Ti4C3 [R-3m], on the lattice of Al4C3; DFT (PBEsol); nearest-neighbor distance averaged over all atoms 2.002 Å; Ti-site bond length averaged over the 4 nearest neighbours 2.058 Å
cubic perovskite SrNbO3 [Pm-3m]; DFT (PBE); ν (Hill average) 0.290; longitudinal sound speed in the polycrystalline material 7.105 km/s; transverse sound velocity vt of the polycrystalline aggregate 3.863 km/s; Debye temperature derived from elastic moduli 540.9 K
tetragonal Ru2MoSi6 [I4/mmm, no. 139]; SCAN; electronic density of states near the Fermi level (within about 0.2 eV) 0.424 states/eV per atom
rhombohedral ordered CdSe0.5Te0.5 [R-3m, no. 166]; DFT (PBEsol); theoretical density 7.253 g/cc; nearest-neighbor distance averaged over all atoms 2.879 Å; unit cell dimension a 4.093 Å; cell parameter along the c axis 20.43 Å; Cd-site bond length averaged over the 6 nearest neighbours 2.914 Å
trigonal ZrTaWN3 [P3m1, no. 156]; LAK; electronic density of states near the Fermi level (within about 0.2 eV) 0.429 states/eV per atom
Hf2TiSnO8 [Immm]; DFT (PBEsol); unit cell dimension a 6.300 Å; cell parameter along the b axis 6.686 Å; cell parameter along the c axis 6.741 Å; theoretical density 7.620 g/cc; nearest-neighbor distance averaged over all atoms 2.007 Å; minimum distance from Hf to its nearest neighbors 2.060 Å
MnSiS3, 2D sheet; DFT-LDA (remark: doubtful); E_vac − EF 4.54 eV
2H-SiC [P63mc], -2% uniaxial strain along [1-100]; DFT (PBE); strain energy Es 6.318 meV atom⁻¹; applied uniaxial stress (σ > 0 for tension) -9.613 GPa
SiGe3O8 [Immm], -1.5% biaxial strain in the (001) plane; HSE06@PBE; calculated electronic band gap 4.61 eV
H2CdTiO4 [Pm]; DFT (PBEsol); enthalpy of formation -1.87 eV atom⁻¹
trigonal ordered Si0.5Ge0.5 [P3m1, no. 156]; PBEsol0; calculated minimum vertical band gap 1.530 eV
monoclinic NiPtGeSi [Pm, no. 6]; DFT (PBE); Ni-site bond length averaged over the 10 nearest neighbours 2.595 Å
tetragonal Ni2Cu3Al3 [P4mm, no. 99]; BLYP; calculated electronic band gap 0.00 eV
hexagonal Sr2Ag5Zn5 [P6mm, no. 183], +1.5% equibiaxial strain in (0001); DFT (PBE); out-of-plane strain normal to (0001) -1.176 %
monoclinic Ti7NiSi8 [Cm, no. 8], -4.5% (001) biaxial strain, out-of-plane dimension fixed; rVV10; calculated electronic band gap 0.00 eV
rhombohedral InSbSe2Te [R3m, no. 160]; HSE03; calculated electronic band gap 0.47 eV